| crystal | symmetry | method | result |
|---|---|---|---|
| Pa2SeBr8 | C2/m | r2SCAN+rVV10 | 6d-projected electron count per Pa site in the occupied bands 2.6; 5f-projected electron count per Pa site in the occupied bands 1.7; normalized first moment of the occupied Pa 5f projected density of states about the VBM -1.60 eV; 4p-projected electron count per Se site in the occupied bands 4.2; normalized first moment of the occupied Se 4p projected density of states about the VBM -1.16 eV; 4p-projected electron count per Br site in the occupied bands 5.1 |
| C16H14NPS2 | Pc, no. 7 | r2SCAN+rVV10 | minimum C–H interatomic distance 1.08 Å; nearest-neighbour C–C distance 1.36 Å; minimum C–N interatomic distance 1.37 Å; minimum C–S interatomic distance 1.66 Å; minimum C–P interatomic distance 1.80 Å |
| CrCs2O4Rb | C2, no. 5 | r2SCAN+U | Bader partial charge averaged over Cs sites 0.85 e; Bader partial charge averaged over Rb sites 0.86 e; Bader partial charge averaged over Cr sites 2.06 e; Bader partial charge averaged over O sites -1.15 e |
| GaIn5Pd6 | Cmmm, no. 65 | DFT-r2SCAN | ε2^inter(3 eV) 9.1; ε2^inter(5 eV) 7.2 |
| CuO6SrTe | P312, no. 149 | DFT-r2SCAN | formation enthalpy -1.4 eV/atom |
| Fr2RbTaPo4 | I-42m | r2SCAN shifted to the HSE06 gap + spin-orbit coupling | calculated absorption onset energy minus bandgap 0.02 eV; photon energy hν at the 10 per micron onset of direct absorption 2.06 eV; absorption coefficient at 589 nm from direct transitions 11 per μm; ideal solar cell efficiency for a 0.5 μm thick absorber with direct absorption only 32.2 % |
| Ba4GaIn3 | Pmm2, no. 25 | DFT-r2SCAN | mean atomic volume 40 Å³ per atom |
| Rb2MgO2 | Ibam | r2SCAN + spin-orbit coupling | SOC-induced valence-band spin splitting 0.00 meV; coefficient α of the SOC-induced valence-band spin splitting 0.00 eV Å; energy separation of the spin-split conduction bands 0.00 meV; conduction-band spin-splitting coefficient α 0.00 eV Å |
| Ba2InIrO6 | C2/m, no. 12 | DFT-HSE06 | effective mass of electrons 3.00 m₀ |
| RaFe2CmO5 | P4/mmm, no. 123 | DFT-HSE06 | magnitude of the largest Cm magnetic moment within an atomic sphere 6.56 μ_B; maximum absolute site-projected moment within Fe spheres 3.77 μ_B; maximum absolute site-projected moment within O spheres 0.20 μ_B |
| AsPdSe | P2_13, no. 198 | DFT-r2SCAN | D(EF) 0.52 per eV per atom |
| Be2Cs2K4O5 | C2/m, no. 12 | r2SCAN shifted to the HSE06 gap | zero-frequency electronic refractive index 1.72; electronic contribution to the dielectric constant 2.95; real refractive index (589 nm) 1.75; Δn(λ → ∞) 0.027; optical anisotropy Δn (589 nm) 0.027; Abbe no. 33 |
| SiTaY | P4/nmm, no. 129 | DFT-r2SCAN | average volume of yttrium atoms by Bader partitioning 17.3 Å³; average volume of tantalum atoms by Bader partitioning 17.8 Å³; average volume of silicon atoms by Bader partitioning 27.1 Å³ |
| Ti3V8Zr | Cm, no. 8 | DFT-r2SCAN | mean atomic volume 16 Å³ per atom |
| AsCoNi | Pnma, no. 62 | DFT-r2SCAN | intraband plasma frequency 1.68 eV; vF,rms 2.08 ×10⁵ m/s; resistivity–mean free path product (ρλ) 40.2 ×10⁻¹⁶ Ω m²; ωp,min 1.51 eV; largest intraband plasma frequency 1.82 eV; ρ × λ (best axis) 32.4 ×10⁻¹⁶ Ω m² |
| Cs3NaSe8U3 | R-3m, no. 166 | r2SCAN+rVV10 | effective mass of conduction electrons within the a–b plane 3.1 m₀ |
| K2CeEr2S6 | C2/m | r2SCAN+rVV10 | conduction-band density-of-states effective mass 36 m₀; CB effective density of states at 300 K 5.4e+21 cm⁻³; energy difference between the first and second conduction bands 0.15 eV; effective mass (holes) 1.8 m₀; hole DOS effective mass 4.1 m₀; VB effective density of states at 300 K 2.1e+20 cm⁻³ |
| AmRbS4 | P4/nbm, no. 125 | r2SCAN+rVV10 | Bader partial charge averaged over Rb sites 0.82 e; Bader partial charge averaged over Am sites 1.70 e; Bader partial charge averaged over S sites -0.63 e |
| FePS | P2/m, no. 10 | DFT-r2SCAN | reflectivity for light of wavelength 450 nm 50 %; reflectivity for light of wavelength 550 nm 46 %; reflectivity for light of wavelength 633 nm 45 %; reflectivity for light of wavelength 650 nm 45 % |
| F8PbSr3 | I4/mmm, no. 139 | DFT-r2SCAN | 6s-projected electron count per Pb site in the occupied bands 1.9; normalized first moment of the occupied Pb 6s projected density of states about the VBM -4.26 eV; 6p-projected electron count per Pb site in the occupied bands 0.7; normalized first moment of the occupied Pb 6p projected density of states about the VBM -3.27 eV; 2p-projected electron count per F site in the occupied bands 5.7; normalized first moment of the occupied F 2p projected density of states about the VBM -2.40 eV |
| Li2PbO3 | C2/c | DFT-r2SCAN | effective mass of electrons 0.38 m₀ |
| Ba2Sb3Sn2 | C2/m, no. 12 | r2SCAN+rVV10 | Fermi-level DOS including spin-orbit effects 0.21 per eV per atom |
| CrGeS3 | R-3, no. 148 | r2SCAN+rVV10 | chromium electric field gradient (Vzz) -1.26 ×10²¹ V/m²; asymmetry parameter η of the Cr EFG tensor 0.00; magnitude of CQ(Cr) 4.58 MHz; highest-frequency Cr NQR line 2.29 MHz; germanium electric field gradient (Vzz) -8.36 ×10²¹ V/m²; asymmetry parameter η of the Ge EFG tensor 0.00 |
| Ba2PtRhSn4 | Amm2, no. 38 | DFT-r2SCAN | perceptual lightness L* 69; redness (a*) 1; b* value -1; CIELAB chroma C* 2 |